Computed values

Calculations on a (001)-oriented surface of IrPTe [P2₁3, No. 198] (15.1 Å film) with HSE06 yield an avg. NN distance r_NN of 2.402 Å, a slab thickness between the outermost nuclei of 13.65 Å and a separation of the closest pair of atoms of 2.276 Å.